First-principles data

HSE06-D3(BJ)//r²SCAN+rVV10 run on fluorinated α-Al₂O₃(0001) with 15.3 F/nm², reaction Al* + 3 F* + H(Me2amd)(g) → Al vacancy + AlF2(Me2amd)(g) + HF(g) (Me2amd = N,N'-dimethylacetamidinate) at a top Al atom (originally bonded to 3 O and 3 F), surface area of 1.37 nm² per cell (remark: r2SCAN+rVV10 missed its lab check on which materials etch) finished: total reaction energy per atom removed = 4.12 eV